First-principles data

According to r2SCAN on HSE06 geometries, a defect pair of substitutional F on the O site and substitutional N on the O site in c-In2O3 (defect charge +1, electron spin 1/2, point symmetry ~C1) has a summed spin population Σρ(F) of 0.01 electrons, a summed spin population Σρ(In) of -0.01 electrons, a summed spin population Σρ(N) of 0.84 electrons and a summed spin population Σρ(O) of 0.16 electrons.
According to RPBE//rev-vdW-DF2, OH-covered Hf/N-terminated HfN(100) (simulation cell of 1.03 nm² in the surface plane) (remark: not checked against measurements; the program warned about an electronic state) has an E_f per adsorbate at 1.0 nm⁻² (average, referenced to H2O(g) and H2(g)) of -1.50 eV, an E_f per adsorbate at 3.9 nm⁻² (average, referenced to H2O(g) and H2(g)) of -1.56 eV, an E_f per adsorbate at 5.8 nm⁻² (average, referenced to H2O(g) and H2(g)) of -1.53 eV, an E_f per adsorbate at 7.8 nm⁻² (average, referenced to H2O(g) and H2(g)) of -1.53 eV, an E_f per adsorbate at 9.7 nm⁻² (average, referenced to H2O(g) and H2(g)) of -1.49 eV and an E_f per adsorbate at 11.7 nm⁻² (average, referenced to H2O(g) and H2(g)) of -1.32 eV.
According to HISS, Zr on Si's site in α-quartz SiO2 (P3221) (net spin 0 μB at charge 0 and 1 μB at charge -1) (remark: the same atoms are lower as another defect; this method missed its lab check) has an acceptor level (0/-1) above Ev of 8.24 eV and an acceptor level (0/-1) below Ec of 0.73 eV.
At the hybrid DFT (HSE06) level, Ti interstitial within a freestanding 2H-MoTe2 monolayer (remark: the defect holds the carrier little better than the perfect sheet does; such values missed their lab check) shows a double acceptor level (-1/-2) above Ev of 1.75 eV, a double acceptor level (-1/-2) below Ec of -0.18 eV and a defect level ε(-1/-2) with respect to the vacuum level of -3.46 eV.
According to DFT (r2SCAN), a defect pair of substitutional C on the Si site and interstitial H in beta-Si3N4 (defect charge of -3) (remark: such values missed their lab check) has an initial-state N 1s core-level binding-energy shift relative to the perfect crystal (single atom 1.7 Å from the defect center, lower value of the 2 inequivalent sites at that distance) of -1.21 eV, an initial-state N 1s core-level binding energy shift relative to the pristine crystal for an atom 1.7 Å from the defect center (higher value of 2 inequivalent site types at that distance) of -1.15 eV, an initial-state N 1s core-level binding-energy shift relative to the perfect crystal (single atom 2.3 Å from the defect center, lower value of the 2 inequivalent sites at that distance) of -3.69 eV, an initial-state N 1s core-level binding energy shift relative to the pristine crystal for an atom 2.3 Å from the defect center (higher value of 2 inequivalent site types at that distance) of -3.15 eV, an initial-state N 1s core-level binding-energy shift relative to the perfect crystal (single atom 3.1 Å from the defect center, lower value of the 2 inequivalent sites at that distance) of -1.65 eV and an initial-state N 1s core-level binding energy shift relative to the pristine crystal for an atom 3.1 Å from the defect center (higher value of 2 inequivalent site types at that distance) of -1.47 eV.
At the PBE0-D3(BJ) level, gaseous [SnBr4]2 shows a total dipole moment of 0.03 D, an energy of the highest occupied molecular orbital of -8.78 eV, a calculated HOMO/LUMO gap, ΔEH-L of 5.33 eV, a vibrational zero-point energy of 17.9 kJ/mol, a standard-state entropy at 298 K of 657 J/(mol K) and a calculated harmonic wavenumber of the strongest IR absorption band of 281 cm-1.
According to transition-state theory on optB88-vdW//r2SCAN+rVV10, the reaction Ru(dmbd)(CO)3 → Ru(dmbd)(CO)2* + CO* (Ru(dmbd)(CO)3 = tricarbonyl(2,3-dimethylbutadiene)ruthenium) at a full inhibitor layer of butylphosphonic acid (bound by BuPO3H2 → PC4H10O3* + ½ H2; 5.6 per nm²), less one molecule per cell, on clean TiN(100) (10 Pa gas pressure, 1.78 nm² cell) (remark: not checked against measurements; from a constrained structure, not a true saddle; its electronic state is in doubt; the final products' energy is unknown; with estimated vibrations) has a log10 of the net rate per site in s⁻¹ at 150 °C, for this reaction in the absence of competing ones of -48.8, a log10 of the net rate per site in s⁻¹ at 250 °C, for this reaction in the absence of competing ones of -40.0 and a log10 of the net rate per site in s⁻¹ at 350 °C, for this reaction in the absence of competing ones of -34.0.
At the r2SCAN-D4//ωB97X-D3(BJ) level, the RhCl2⁺ + OH⁻ channel in the electron-impact ion-pair dissociation of gas-phase RhCl2(OH) (remark: not checked against measurements; a ground state's spin is unsure) shows a 0 K thermochemical threshold energy of 10.50 eV.
At the RPBE on rescaled r2SCAN geometries level, an additional H atom in a-Ir45Ta55 (mean of the supercells, without zero-point correction) (remark: the same calculation in r2SCAN missed its lab check on diffusion barriers; for H in metallic glasses such barriers are mostly above the measured ones; a learned potential made the glass) shows an activation energy of permeability (per atom, from H2 gas) of 0.63 eV and an activation energy for diffusion of 0.89 eV.
According to r2SCAN + T-matrix and Boltzmann transport, a substitutional Y dopant in diamond cubic Si (defect charge -1, Y in a relaxed off-site position, scattering by free carriers excluded) (remark: this method missed its lab check on dopants that give free carriers; rough, as an atom is too loosely held to be harmonic) has a defect concentration giving ΔκL/κL,0 = −10% at 300 K of 8.3e+17 cm^-3 and a defect concentration giving ΔκL/κL,0 = −50% at 300 K of 2e+19 cm^-3.
According to r2SCAN+SOC, Mg3Pd (P63/mmc, no. 194) (relaxed using the r2SCAN functional) has a G/A (ballistic) across (0001) of 0.759 ×10¹⁵ S/m², a G/A (ballistic) across (10-10) of 0.728 ×10¹⁵ S/m², a G/A (ballistic) across (11-20) of 0.708 ×10¹⁵ S/m² and a G/A (ballistic) across (10-11) of 0.759 ×10¹⁵ S/m².
According to rev-vdW-DF2//r2SCAN+rVV10, MoOCl4 on am-HfO2 with a surface OH concentration of 6.7×10¹⁴ cm⁻² (associative (non-dissociative) adsorption at 0.84 nm⁻²) (remark: not checked against measurements; one small patch, and a learned potential made the glass; at best metastable, as a reacted form is lower in r2SCAN+rVV10; a bond of the surface opens) has a ΔE_ads (negative means binding) of -1.77 eV.
At the LAK on r2SCAN geometries level, a Zn atom (neighbours O at 1.94, 1.95, 1.97 and 2.05 Å; nearest metal Ga at 3.07 Å; 2.74 Å from the defect) at interstitial H (charge 0; as H on metal; nearest metals Zn at 1.8 Å, Zn at 2.7 Å, Ga at 3.0 Å, Ga at 3.3 Å and Ga at 3.3 Å) in amorphous InGaZnO4 (a-InGaZnO4) (remark: a learned potential made the glass; this form is never the stable one in HSE06) shows a site-projected s spin magnetisation (PAW sphere) of -0.001 electrons, a p-electron spin moment of the atom within its PAW sphere of -0.002 electrons and a d component of the site-projected spin magnetisation (PAW sphere) of 0.001 electrons.
According to CCSD(T)//ωB97X-D3(BJ), the gas-phase dissociative ionization e⁻ + AlH3(NHMe2) → AlH2(NHMe2)⁺ + H + 2 e⁻ (remark: not checked against measurements) has a 0 K thermochemical threshold energy of 9.05 eV.
According to r2SCAN-D4/SMD//B3LYP-D4 with no outer waters, WO2(OH)2(H2O)2 + C9H7NO = WO2(C9H6NO)(OH)(H2O) + 2 H2O (aqueous) (ligand, in any protonation state: 8-hydroxyquinolinate) (remark: not checked against measurements, and ωB97M-V/SMD's mean absolute error on binding constants is 8.1 log units) has a log K value for the reaction at 25 °C of 7.1.
According to r2SCAN+rVV10, a freestanding ZrO2 membrane with (-101) faces and 8 cation layers, derived from the monoclinic P21/c polymorph (HCl uptake: 3 per 35 Å² per face) (remark: not checked against measurements; sensitive to the arrangement of H) has a magnitude of the vacuum-level offset between the two faces of 0.01 eV and an ionization potential change ΔI compared with the bare slab (bulk valence band top to vacuum level, both faces averaged) of 1.82 eV.